First-principles data

FeIrPtNi (space group P2/m) / DFT-PBE (remark: not the ground state) / volume: 13.6 Å³/atom
NiHgF3 (space group Pm-3m), spins alternating (111) planes / DFT (LDA) / density of states within about 0.4 eV of the Fermi level: 0.396 states/eV per atom / largest spin moment on one atom: 1.398 μB / energy relative to the ferromagnetic start: -281.7 meV per Ni atom